| formula | space group | functional | result | experiment |
|---|---|---|---|---|
| monoclinic PbS2C2N2 | C2/c, no. 15 | r²SCAN shifted to the HSE06 gap + SOC | static index of refraction (electronic only) 2.37; high-frequency dielectric constant 5.63; n at 589 nm 2.56; birefringence Δn at long wavelengths 0.674; Δn(589 nm) 0.816; V-number 8.7 | - |
| monoclinic YAgK2Br6 | P2_1/c, no. 14 | r²SCAN+rVV10 shifted to the HSE06 gap | static index of refraction (electronic only) 1.83; high-frequency dielectric constant 3.37; n at 589 nm 1.88; birefringence Δn at long wavelengths 0.012; Δn(589 nm) 0.014; V-number 28 | - |
| trigonal ZnMg2F6 | P-3m1, no. 164 | r²SCAN shifted to the HSE06 gap | static index of refraction (electronic only) 1.41; high-frequency dielectric constant 1.99; n at 589 nm 1.42; birefringence Δn at long wavelengths 0.022; Δn(589 nm) 0.022; V-number 110 | - |
| monoclinic C11H15NO4 | P2_1, no. 4 | r²SCAN+rVV10 shifted to the HSE06 gap | static index of refraction (electronic only) 1.68; high-frequency dielectric constant 2.83; n at 589 nm 1.72; birefringence Δn at long wavelengths 0.136; Δn(589 nm) 0.156; V-number 26 | - |
| gillespite-type CrSrSi4O10 | - | r²SCAN+U shifted to the HSE06 gap | static index of refraction (electronic only) 1.60; high-frequency dielectric constant 2.56; n at 589 nm 1.62; birefringence Δn at long wavelengths 0.008; Δn(589 nm) 0.011; V-number 60 | - |
| rhombohedral GaInZnO4 | R3m, no. 160 | r²SCAN shifted to the HSE06 gap | static index of refraction (electronic only) 1.92; high-frequency dielectric constant 3.68; n at 589 nm 1.96; birefringence Δn at long wavelengths 0.013; Δn(589 nm) 0.011; V-number 24 | GaInZnO4 (phase not stated): electronic permittivity = 3.6 |
| rhombohedral ordered Hg0.5Cd0.5F3 | R-3, no. 148 | r²SCAN shifted to the HSE06 gap | static index of refraction (electronic only) 2.12; high-frequency dielectric constant 4.51; n at 589 nm 2.79; birefringence Δn at long wavelengths 0.154; Δn(589 nm) 0.478; direct optical absorption onset E_onset at 1 μm⁻¹ 2.19 eV | - |
| orthorhombic Na2LuMoO8P | Ibca, no. 73 | r²SCAN shifted to the HSE06 gap | static index of refraction (electronic only) 1.75; high-frequency dielectric constant 3.06; n at 589 nm 1.78; birefringence Δn at long wavelengths 0.043; Δn(589 nm) 0.044; V-number 40 | - |
| monoclinic Cd2SrBr6 | C2/m, no. 12 | r²SCAN+rVV10 shifted to the HSE06 gap | static index of refraction (electronic only) 1.84; high-frequency dielectric constant 3.39; n at 589 nm 1.89; birefringence Δn at long wavelengths 0.078; Δn(589 nm) 0.090; V-number 24 | - |
| tetragonal TaInO4 | I4_1md, no. 109 | r²SCAN shifted to the HSE06 gap | static index of refraction (electronic only) 2.08; high-frequency dielectric constant 4.32; n at 589 nm 2.13; birefringence Δn at long wavelengths 0.102; Δn(589 nm) 0.107; V-number 31 | - |
| Cs2Li2CeO4 | C2/m | r²SCAN shifted to the HSE06 gap | static index of refraction (electronic only) 1.89; high-frequency dielectric constant 3.59; n at 589 nm 1.94; birefringence Δn at long wavelengths 0.084; Δn(589 nm) 0.095; V-number 29 | - |
| orthorhombic ThCrS3 | Pnma, no. 62 | r²SCAN shifted to the HSE06 gap | static index of refraction (electronic only) 2.80; high-frequency dielectric constant 7.82; n at 589 nm 3.18; birefringence Δn at long wavelengths 0.182; Δn(589 nm) 0.477; direct optical absorption onset E_onset at 1 μm⁻¹ 2.28 eV | - |
| monoclinic InAtBr2 | C2/m, no. 12 | r²SCAN+rVV10 shifted to the HSE06 gap | static index of refraction (electronic only) 2.21; high-frequency dielectric constant 4.87; n at 589 nm 2.36; birefringence Δn at long wavelengths 0.175; Δn(589 nm) 0.263; direct optical absorption onset E_onset at 1 μm⁻¹ 2.71 eV | - |
| triclinic C38H32F2N2Si2 | P-1, no. 2 | r²SCAN+rVV10 shifted to the HSE06 gap | static index of refraction (electronic only) 1.85; high-frequency dielectric constant 3.41; n at 589 nm 1.94; birefringence Δn at long wavelengths 0.317; Δn(589 nm) 0.452; V-number 9.2 | - |
| rhombohedral Fr3B12H12At | R-3m, no. 166 | r²SCAN shifted to the HSE06 gap + SOC | static index of refraction (electronic only) 1.80; high-frequency dielectric constant 3.25; n at 589 nm 1.84; birefringence Δn at long wavelengths 0.008; Δn(589 nm) 0.011; V-number 31 | - |
| monoclinic LaCa2NaS4 | P2/m, no. 10 | r²SCAN shifted to the HSE06 gap | static index of refraction (electronic only) 2.20; high-frequency dielectric constant 4.82; n at 589 nm 2.30; birefringence Δn at long wavelengths 0.070; Δn(589 nm) 0.083; direct optical absorption onset E_onset at 1 μm⁻¹ 3.50 eV | - |
| orthorhombic TlO2H | Pmn2_1, no. 31 | r²SCAN shifted to the HSE06 gap | static index of refraction (electronic only) 2.31; high-frequency dielectric constant 5.33; n at 589 nm 2.43; birefringence Δn at long wavelengths 0.073; Δn(589 nm) 0.105; direct optical absorption onset E_onset at 1 μm⁻¹ 1.19 eV | - |
| KAg2NbSe4 | Ama2 | r²SCAN+rVV10 shifted to the HSE06 gap | static index of refraction (electronic only) 2.47; high-frequency dielectric constant 6.12; n at 589 nm 2.79; birefringence Δn at long wavelengths 0.080; Δn(589 nm) 0.094; direct optical absorption onset E_onset at 1 μm⁻¹ 2.33 eV | - |
| monoclinic BiBaBS4 | P2_1/m, no. 11 | r²SCAN shifted to the HSE06 gap + SOC | static index of refraction (electronic only) 2.78; high-frequency dielectric constant 7.72; n at 589 nm 3.28; birefringence Δn at long wavelengths 0.073; Δn(589 nm) 0.220; direct optical absorption onset E_onset at 1 μm⁻¹ 2.24 eV | - |
| stannite-type SnCoCu2S4 | - | r²SCAN shifted to the HSE06 gap | static index of refraction (electronic only) 3.01; high-frequency dielectric constant 9.05; n at 589 nm 3.94; birefringence Δn at long wavelengths 0.110; Δn(589 nm) 0.906; direct optical absorption onset E_onset at 1 μm⁻¹ 1.59 eV | - |
| triclinic C24H24N10O8Zn | P-1, no. 2 | r²SCAN+rVV10 shifted to the HSE06 gap | static index of refraction (electronic only) 1.87; high-frequency dielectric constant 3.49; n at 589 nm 1.97; birefringence Δn at long wavelengths 0.594; Δn(589 nm) 0.772; direct optical absorption onset E_onset at 1 μm⁻¹ 3.37 eV | - |
| orthorhombic C4H9NO3 | P2_12_12_1, no. 19 | r²SCAN+rVV10 shifted to the HSE06 gap | static index of refraction (electronic only) 1.59; high-frequency dielectric constant 2.54; n at 589 nm 1.61; birefringence Δn at long wavelengths 0.094; Δn(589 nm) 0.100; V-number 68 | - |
| orthorhombic Mo2AmCsO8 | Pccm, no. 49 | r²SCAN shifted to the HSE06 gap | static index of refraction (electronic only) 1.91; high-frequency dielectric constant 3.64; n at 589 nm 1.94; birefringence Δn at long wavelengths 0.037; Δn(589 nm) 0.042; V-number 37 | - |
| monoclinic ordered K1.5Na0.5SnO3 | C2/m, no. 12 | r²SCAN shifted to the HSE06 gap | static index of refraction (electronic only) 1.79; high-frequency dielectric constant 3.19; n at 589 nm 1.82; birefringence Δn at long wavelengths 0.037; Δn(589 nm) 0.040; V-number 37 | - |
| Cs2SeS4 | C2/m | r²SCAN+rVV10 shifted to the HSE06 gap | static index of refraction (electronic only) 2.55; high-frequency dielectric constant 6.49; n at 589 nm 3.07; birefringence Δn at long wavelengths 0.884; Δn(589 nm) 1.528; direct optical absorption onset E_onset at 1 μm⁻¹ 2.34 eV | - |
| K2Ca2AsP | P4mm | r²SCAN+rVV10 shifted to the HSE06 gap | static index of refraction (electronic only) 2.33; high-frequency dielectric constant 5.44; n at 589 nm 2.63; birefringence Δn at long wavelengths 0.043; Δn(589 nm) 0.039; direct optical absorption onset E_onset at 1 μm⁻¹ 2.57 eV | - |
| monoclinic CsCO3 | P2_1/c, no. 14 | r²SCAN shifted to the HSE06 gap | static index of refraction (electronic only) 1.58; high-frequency dielectric constant 2.50; n at 589 nm 1.60; birefringence Δn at long wavelengths 0.078; Δn(589 nm) 0.081; V-number 58 | - |
| YGaCl4 | C2/c | r²SCAN+rVV10 shifted to the HSE06 gap | static index of refraction (electronic only) 1.88; high-frequency dielectric constant 3.53; n at 589 nm 1.93; birefringence Δn at long wavelengths 0.039; Δn(589 nm) 0.046; V-number 24 | - |
| tetragonal NbCrO4 | I4_1md, no. 109 | r²SCAN+U shifted to the HSE06 gap | static index of refraction (electronic only) 2.31; high-frequency dielectric constant 5.35; n at 589 nm 2.40; birefringence Δn at long wavelengths 0.104; Δn(589 nm) 0.106; V-number 20 | - |
| cubic SnSc2Se4 | Fd-3m, no. 227 | r²SCAN+rVV10 shifted to the HSE06 gap | static index of refraction (electronic only) 3.38; high-frequency dielectric constant 11.4; n at 589 nm 2.79; direct optical absorption onset E_onset at 1 μm⁻¹ 1.33 eV; calculated blueshift of the absorption onset from the bandgap 0.19 eV; direct optical absorption onset E_onset at 10 μm⁻¹ 1.33 eV | - |
| orthorhombic LiSi2N3 | Cmc2_1, no. 36 | r²SCAN shifted to the HSE06 gap | static index of refraction (electronic only) 1.96; high-frequency dielectric constant 3.84; n at 589 nm 1.99; birefringence Δn at long wavelengths 0.026; Δn(589 nm) 0.029; V-number 51 | - |
| orthorhombic LuCs3As2 | Ibam, no. 72 | r²SCAN+rVV10 shifted to the HSE06 gap | static index of refraction (electronic only) 2.41; high-frequency dielectric constant 5.79; n at 589 nm 2.85; birefringence Δn at long wavelengths 0.075; Δn(589 nm) 0.176; direct optical absorption onset E_onset at 1 μm⁻¹ 1.82 eV | - |